Simulation summary

Within r2SCAN + SOC, Cs₃As₂F₉ (P-3m1) is found to have a valence spin splitting of 0.00 meV, a valence spin splitting coefficient α of 0.00 eV Å, a conduction spin splitting of 0.00 meV and a conduction spin splitting coefficient α of 0.00 eV Å.